Simulation summary

When C on O's site next to interstitial Li in beta-Ga2O3 (space group C2/m) (charge -1, on the O site with 4 Ga at 1.87 to 2.07 Å, atom: C with 4 Ga at 1.89 to 1.98 Å and 1 Li at 2.21 Å, part of the defect) is calculated with r²SCAN, the net Bader charge on C in the ground state is -1.58 e. When a pair made of a substitutional Ge dopant and a substitutional S dopant (Ge_Si–S_Si) in Si-I (total magnetic moment 0 μB for q = +2 and 1 μB for q = +1) is calculated with HISS + one-dimensional multiphonon theory with HSE06 coupling (remark: the carrier changes its orbital on the way; other routes probably dominate; such values missed their lab check badly, and real capture can be far faster), the direct nonradiative multiphonon hole capture cross section at room temperature, initial charge state +1 is 4.8e-22 cm². We ran r2SCAN+rVV10 on the reaction Si-O + CH3OH → Si-OCH3 + H-O of one molecule with one Si-O bond in porous organosilicate glass (SiCOH) with two methyl groups to three Si (modelled as Si27C18O45H54) (at one 1.64 Å bond picked for a low transition state, with the attacked Si bonded to 3 O and 1 C, and the leaving O to 2 Si at an angle of 128° to the bond, before the molecule comes) (remark: the glass is a bond-switching model) and found that its partial charge of the attacked silicon from Bader analysis is 3.14 e and its net Bader charge on the departing O is -1.64 e. When the reaction CH* → C* + H* on Co/Si-terminated CoSi(100) precovered with 15.4 Si per nm² (surface cell area 1.17 nm²) is calculated with optB88-vdW//rev-vdW-DF2 (remark: the same calculation in rev-vdW-DF2 missed its lab check on clean surfaces' barriers), the reaction barrier measured from the adsorbed reactant is 2.16 eV and the coverage-induced shift of the transition-state energy from its clean-surface value, both relative to the gas phase is -0.63 eV. We ran r²SCAN on beryllium and silicon co-doped zinc blende GaN, 25 at.% Be and 25 at.% Si on the cation sublattice (relaxed lattice parameters and positions (zero stress), one Ga24Be12Si12N48 SQS, no configurational averaging) (remark: not checked against measurements) and found that its a lattice parameter is 4.290 Å. We ran LAK on r2SCAN geometries on an O atom (bonded to 1 In, 1 Ga and 2 Zn; 2.87 Å from the defect) at interstitial H (charge +1; as a hydroxyl; nearest metals Ga at 2.4 Å, In at 2.5 Å, In at 2.5 Å, Zn at 2.7 Å and Ga at 2.9 Å) in amorphous In-Ga-Zn oxide (In:Ga:Zn = 1:3:2) (remark: such values missed their lab check; a learned potential made the glass) and found that its oxygen-17 quadrupolar coupling C_Q is -3.43 MHz. We ran transition-state theory with Eckart tunneling on PW6B95-D3(BJ)//ωB97X-D3(BJ) on the gas-phase ligand exchange MoH2Cp2 + Al(N(CH3)2)3 → MoH(N(CH3)2)Cp2 + AlH(N(CH3)2)2 (remark: not checked against measurements) and found that its log10 k_HPL at 100 °C (k in cm³/molecule/s) is -28.8, its log10 k_HPL at 200 °C (k in cm³/molecule/s) is -26.2, its log10 k_HPL at 300 °C (k in cm³/molecule/s) is -24.5 and its log10 k_HPL at 400 °C (k in cm³/molecule/s) is -23.3. When interstitial O in amorphous InGaZnO4 (cooled at 3 K/ps) is calculated with HSE06 (remark: a learned potential made the glass; not checked against measurements; it may sooner change its charge at some sites; a lower hop is often missed), the standard deviation over sites of the lowest single-hop barrier (charge -2, the spare oxide ion moves on) is 0.36 eV. When atomic H adsorbed on Al/Ir-terminated IrAl(110) precovered with 9.8 F per nm² (1.02 nm² cell) is calculated with rev-vdW-DF2 (remark: the surface itself rearranges; the layer has a lower arrangement that the search missed; the search may have missed a lower arrangement of the layer; may include a further rebuilding of the surface), the nearest surface Ir distance from adsorbate H is 1.63 Å. We ran HSE06 on r2SCAN geometries on a Ga atom (bonded to 5 O; 3.84 Å from the defect) at an O vacancy holding one H (charge +1; as H on metal; the missing O was bonded to 3 Ga; nearest metals Ga at 1.9 Å, Ga at 2.0 Å, Ga at 2.1 Å, Ga at 3.0 Å and Ga at 3.5 Å) in a-GaZnO (Ga:Zn = 5:1) (remark: such values missed their lab check; a learned potential made the glass) and found that its ⁷¹Ga quadrupolar coupling constant C_Q is -21.1 MHz. We ran r2SCAN+rVV10 on the P21/c monoclinic phase of ZrO2 with N dopants at 3.12% of anion sites and charge-neutralizing O vacancies at 1.56% of sites (sharing the in-plane lattice of the polar phase's (001) film at +2% biaxial strain, in the orientation where its own energy is lowest, Zr32O61N2 computational cell) and found that its (σxx + σyy)/2 with z along the plane normal, tensile positive is -0.1 GPa. We ran PBEsol (partly with r2SCAN force constants) + T-matrix and Boltzmann transport on C on the O site (C_O) in rutile GeO2 (q = -1, S = 1/2, no electron-phonon scattering, defect density 1e20 cm⁻³, orientational average) (remark: the same calculation in r2SCAN missed its lab check on dopants that give free carriers; the defect's scattering is probably a little low; leaves out scattering by the defect's spin or reorientation) and found that its lattice thermal conductivity κL at room temperature for a boundary mean free path of 20 nm is 12.9 W/m·K, its lattice thermal conductivity κL at room temperature for a boundary mean free path of 100 nm is 22.8 W/m·K and its lattice thermal conductivity κL at room temperature for a boundary mean free path of 1000 nm is 34.0 W/m·K.